Computed values

HSE06 gives Ba2Ca2BiSbO (space group I4mm) an ε_inf of 8.05, a refractive index of 2.84, a Δn of 0.258, an optical reflectivity at photon energies below Eg of 0.229 and a high-frequency polarizability α∞ of 35.8 Å³ per formula unit.
r²SCAN gives HfAuAl (space group F-43m) (remark: signs depend on the cell's orientation) a purely electronic Pockels coefficient r41 of 2.64 pm/V.